DFT results

orthorhombic TaNbW [Fmm2, no. 42], isolated Ag solute atom
functional: r2SCAN
enthalpy of solution of Ag: 1.42 eV
solution energy of Ag at the solubility limit: 1.42 eV
Ag-induced volume change per dopant atom: -0.6 Å³

rhombohedral HfTiN2 [R-3m, no. 166], isolated Ag solute atom
functional: r2SCAN
enthalpy of solution of Ag: 2.84 eV
solution energy of Ag at the solubility limit: 2.84 eV
Ag-induced volume change per dopant atom: 1.9 Å³

hexagonal TaRu7 [P-6m2, no. 187], isolated Ag solute atom
functional: r2SCAN
enthalpy of solution of Ag: 1.31 eV
solution energy of Ag at the solubility limit: 1.31 eV
Ag-induced volume change per dopant atom: 2.7 Å³

cubic ScZr6N8 [Fm-3m, no. 225], isolated Ag solute atom
functional: r2SCAN
enthalpy of solution of Ag: 2.40 eV
solution energy of Ag at the solubility limit: 2.40 eV
Ag-induced volume change per dopant atom: 7.4 Å³

AlB2-type niobium diboride, isolated Ag solute atom
functional: r2SCAN
enthalpy of solution of Ag: 2.95 eV
solution energy of Ag at the solubility limit: 2.95 eV
Ag-induced volume change per dopant atom: 2.8 Å³

monoclinic Fe5Co4Ge [C2/m, no. 12], isolated Ag solute atom
functional: r2SCAN
enthalpy of solution of Ag: 1.71 eV
solution energy of Ag at the solubility limit: 1.71 eV
Ag-induced volume change per dopant atom: 8.9 Å³

monoclinic FeCo4Ga [C2/m, no. 12], isolated Ag solute atom
functional: r2SCAN
enthalpy of solution of Ag: 1.17 eV
solution energy of Ag at the solubility limit: 1.17 eV
Ag-induced volume change per dopant atom: 4.4 Å³

monoclinic HfTa5C6 [C2/m, no. 12], isolated Ag solute atom
functional: r2SCAN
enthalpy of solution of Ag: 4.21 eV
solution energy of Ag at the solubility limit: 4.21 eV
Ag-induced volume change per dopant atom: 1.8 Å³

trigonal Ti6CN [P-31c, no. 163], isolated Ag solute atom
functional: r2SCAN
enthalpy of solution of Ag: 2.12 eV
solution energy of Ag at the solubility limit: 2.25 eV
Ag-induced volume change per dopant atom: -0.2 Å³

Ir3B2 [Fdd2], dilute Ag solute
functional: r2SCAN
enthalpy of solution of Ag: 1.18 eV
solution energy of Ag at the solubility limit: 1.18 eV
Ag-induced volume change per dopant atom: 2.4 Å³

monoclinic Zr2TaC2 [C2/c, no. 15], isolated Ag solute atom
functional: r2SCAN
enthalpy of solution of Ag: 3.77 eV
solution energy of Ag at the solubility limit: 3.78 eV
Ag-induced volume change per dopant atom: 0.9 Å³